Calculated properties

At the LDA level, Au16Al7Ge (gold aluminum germanide) (Fmmm, no. 69) (close pair) (remark: doubtful: it includes the strain energy of another functional's geometry) shows a defect–defect interaction energy (negative if attractive) of -0.121 eV.
At the RPA@r2SCAN level, MoGe2 (molybdenum germanide) (P6222, no. 180) shows a heat of formation of -0.1 eV/atom.
According to PBEsol+DMFT, Ag at the Cu position (AgCu) in Mg4CuO5 (magnesium copper oxide) (I4/mmm, no. 139) (1 in 5) has a maximum dynamically screened moment of a d shell in the paramagnetic state of 0.824 μB and a largest equal-time local magnetic moment of any d shell of 0.965 μB.
According to HSE06, the (11-20) surface of LaRu (P63/mmc) (9.7 Å film) (remark: doubtful) has a work function φ of 2.7 eV.
According to r2SCAN0, the neutral Ga vacancy (VGa) in GaAl2As3 (gallium aluminum arsenide) (Cmc21, no. 36) (72-atom cell) has a theoretical largest gap near E_F of 1.307 eV, a net spin magnetisation per cell of 3 μB and a largest local magnetic moment (spin contribution) of 0.381 μB.
According to PBEsol, intermetallic CoPdNi2 (P-6m2, no. 187) (remark: without LO-TO splitting) has a top zone-centre optical mode of 308 1/cm.
At the r²SCAN level, Ag2TlAsS4 (001) (I222, no. 23) (12.1 Å film) shows a surface energy per unit area of 0.2 J/m².
At the optPBE-vdW level, a neutral F interstitial in AlSeO4F (P-1) (28-atom cell, from the pure elements) (remark: doubtful: it includes the strain energy of another functional's geometry) shows an E_f of 1.0 eV.
At the r2SCAN+SOC level, the (110) surface of TiNb (I4/mmm) (11.4 Å film) shows a work function φ of 3.4 eV.
At the r²SCAN level, L12 Pu3Ga (remark: not the ground state) shows a magnetic moment per atom of 4.4 μB/atom.
At the SevenNet-0 (machine-learned potential) level, the neutral In vacancy (VIn) (next to 3 P and 1 Sb) in In2Ga4P3Sb3 (P3m1, no. 156) (48-atom cell, from the pure elements) shows an E_f of 2.1 eV.
At the r2SCAN+D3(BJ)-ATM level, Tl at the Cd position (TlCd) in ordered Mg0.75Cd0.25S (P-43m, no. 215) (1 in 8) shows a net spin magnetisation per cell of 1 μB and a largest local magnetic moment (spin contribution) of 0.220 μB.
According to HLE17, In2GaN3 (indium gallium nitride) (P31m, no. 157) has a strong-absorption edge at α = 10 × 10⁴ cm⁻¹ of 2.296 eV, a reflectivity at 589 nm of 19.94 %, a n(589 nm) of 2.557, an imaginary refractive index (589 nm) of 0.353 and a n(193 nm) of 2.137.
At the r²SCAN level, intermetallic KZn4Bi3 (R-3m, no. 166) shows a cell volume per atom of 28 Å³/atom.
According to DD-r2SCANH, P substituting for N (next to 6 Sc) in Sc6AlN7 (R-3) (1 in 14) has a theoretical largest gap near E_F of 0.837 eV and a theoretical electronic gap between occupied and empty levels of 0.837 eV.
At the PET-OMat-S (machine-learned potential) level, La3PdGe3 (lanthanum palladium germanide) (Imm2, no. 44) (remark: without LO-TO splitting) shows a top zone-centre optical mode of 219 1/cm.